Computed values

Q: What does PET-OMAD-S (machine-learned potential) give for Br2 Cl2 Cs2 Zn1 in I4/mmm, No. 139?
A: The shear modulus (VRH average) is 7.36 GPa, the aggregate Young's modulus Y (VRH) is 19.29 GPa, the c11 is 30.74 GPa, the c12 is 11.51 GPa, the c13 is 9.71 GPa and the c33 is 30.14 GPa.

Q: What does DFT-PBEsol give for Zn2PbO4 in Fd-3m?
A: The shear modulus (VRH average) is 37.36 GPa, the aggregate Young's modulus Y (VRH) is 103.5 GPa, the c11 is 171.6 GPa, the c12 is 140.1 GPa, the c44 is 65.66 GPa and the νH is 0.385.

Q: What does DFT-PBEsol give for Ba2YO4 (barium yttrium oxide) in I4/mmm, No. 139?
A: The shear modulus (VRH average) is 42.66 GPa, the aggregate Young's modulus Y (VRH) is 110.1 GPa, the c11 is 157.3 GPa, the c12 is 40.98 GPa, the c13 is 56.70 GPa and the c33 is 168.3 GPa.

Task: estimate the DFT-r2SCAN result for TiSiO4 in I41/amd.
Answer: shear modulus (VRH average) 111.7 GPa, aggregate Young's modulus Y (VRH) 291.1 GPa, c11 428.9 GPa, c12 100.6 GPa, c13 184.7 GPa and c33 433.5 GPa

Q: What does MACE-MPA-0 (machine-learned potential) give for MgGa2O4 in Cmcm?
A: The shear modulus (VRH average) is 78.68 GPa, the aggregate Young's modulus Y (VRH) is 205.1 GPa, the νH is 0.303, the longitudinal wave speed cL in a polycrystal is 7.078 km/s, the transverse elastic wave velocity in the polycrystal is 3.760 km/s and the ΘD (elastic) is 586.4 K.

Q: What does DFT (LDA) give for BaGaBi in P3m1?
A: The shear modulus (VRH average) is 21.29 GPa, the aggregate Young's modulus Y (VRH) is 54.18 GPa, the c11 is 73.10 GPa, the c12 is 22.58 GPa and the c13 is 30.15 GPa.

Q: What does MACE-MPA-0 (machine-learned potential) give for Ge1 Sb4 Si1 Zn2 in I-4, No. 82?
A: The shear modulus (VRH average) is 17.28 GPa, the aggregate Young's modulus Y (VRH) is 46.39 GPa, the c11 is 61.81 GPa, the c12 is 43.01 GPa, the c13 is 42.11 GPa and the c33 is 62.68 GPa.

Q: What does PET-MAD-S 1.6 (machine-learned potential) give for NaLi3TiS4 (sodium lithium titanium sulfide) in P-43m, No. 215?
A: The shear modulus (VRH average) is 12.25 GPa, the aggregate Young's modulus Y (VRH) is 31.46 GPa, the c11 is 49.31 GPa, the c12 is 11.78 GPa, the c44 is 9.15 GPa and the νH is 0.284.

Task: estimate the MACE-MPA-0 (machine-learned potential) result for Al4 As1 P3 in Pmm2, No. 25.
Answer: shear modulus (VRH average) 42.84 GPa, aggregate Young's modulus Y (VRH) 111.6 GPa, νH 0.303, Vickers hardness (empirical model) 6.469 GPa, longitudinal wave speed cL in a polycrystal 7.502 km/s and transverse elastic wave velocity in the polycrystal 3.991 km/s

Task: estimate the DFT-PBEsol result for BaCaPdO4 (barium calcium palladium oxide) in P2/m, No. 10.
Answer: shear modulus (VRH average) 44.30 GPa, aggregate Young's modulus Y (VRH) 115.1 GPa, highest Γ-point phonon frequency of the simulation cell 500.9 cm^-1, E_mix (ref. Ba2PdO4 and Ca2PdO4, both Cmmm) -4.682 meV/atom, νH 0.299 and longitudinal wave speed cL in a polycrystal 5.530 km/s

Task: estimate the MACE-MPA-0+D3(BJ) (machine-learned potential) result for MgCdHg2SeTe3 in Cm.
Answer: shear modulus (VRH average) 11.91 GPa, aggregate Young's modulus Y (VRH) 32.52 GPa, highest Γ-point phonon frequency of the simulation cell 257.3 cm^-1, E_mix (ref. MgCd3SeTe3 and MgHg3SeTe3, both Cm) -1.801 meV/atom, νH 0.365 and longitudinal wave speed cL in a polycrystal 2.993 km/s

Task: estimate the MACE-MPA-0 (machine-learned potential) result for intermetallic WMoRuCo in Pmm2, No. 25.
Answer: shear modulus (VRH average) 85.26 GPa, aggregate Young's modulus Y (VRH) 229.3 GPa, νH 0.344, longitudinal wave speed cL in a polycrystal 5.254 km/s, transverse elastic wave velocity in the polycrystal 2.559 km/s and ΘD (elastic) 355.0 K

Q: What does MACE-MPA-0 (machine-learned potential) give for In1 S1 Sc1 Se1 in R3m, No. 160?
A: The shear modulus (VRH average) is 17.59 GPa, the aggregate Young's modulus Y (VRH) is 43.91 GPa, the c11 is 74.45 GPa, the c12 is 22.05 GPa, the c13 is 13.18 GPa and the c33 is 35.64 GPa.

Q: What does DFT-PBEsol give for Ge1 Hf1 O8 Pb2 in Cmm2, No. 35?
A: The shear modulus (VRH average) is 75.79 GPa, the aggregate Young's modulus Y (VRH) is 198.8 GPa, the νH is 0.312, the longitudinal wave speed cL in a polycrystal is 5.602 km/s and the transverse elastic wave velocity in the polycrystal is 2.930 km/s.

Task: estimate the MACE-MPA-0 (machine-learned potential) result for S1 Sc2 Se2 in Immm, No. 71.
Answer: shear modulus (VRH average) 33.46 GPa, aggregate Young's modulus Y (VRH) 79.57 GPa, νH 0.189, longitudinal wave speed cL in a polycrystal 4.692 km/s, transverse elastic wave velocity in the polycrystal 2.905 km/s and ΘD (elastic) 333.2 K

Q: What does PET-OMat-S (machine-learned potential) give for CaAuSb in P63mc?
A: The shear modulus (VRH average) is 23.75 GPa, the aggregate Young's modulus Y (VRH) is 60.59 GPa, the c11 is 115.2 GPa, the c12 is 64.39 GPa, the c13 is 26.48 GPa and the c33 is 35.55 GPa.